| Crystal | Symmetry | Case | Theory | Remark | Isotropic ¹¹⁹Sn hyperfine coupling constant A$_{iso}$ [MHz] | ¹¹⁹Sn dipolar hyperfine coupling T (A∥ = a$_{iso}$ + 2T) [MHz] |
|---|---|---|---|---|---|---|
| rutile SnO2 | P42/mnm | Cr on Sn's site, charge +1, spin 1/2, about D2h symmetry, nucleus: Sn with 6 O at 2.05 to 2.15 Å, 3.69 Å from the atom with the most spin, mean of 4 alike | r²SCAN on HSE06 geometries | the ground state is unsure; the isotropic part lacks core polarization | -55.0 | -1.63 |